Computed values

## α-cristobalite SiO2(101) with 4.9 single silanols per nm², band of the bend of OH bonded to Hf and Si (the higher in wavenumber of 2 such; one mode per cell) at the reacting site after the step O-Hf(C5H5)(OH)2* + H2O → O-Hf(OH)3* + CpH (earlier: HfCp(NMe2)3 binds at O-H and loses NMe2 as HNMe2, then H2O replaces the grafted group's NMe2 with OH, releasing HNMe2 (twice)), 1.6 nm² cell
r2SCAN+rVV10 results
remark: the product may have lower forms
assigned motion's contribution to the vibrational band: 79 %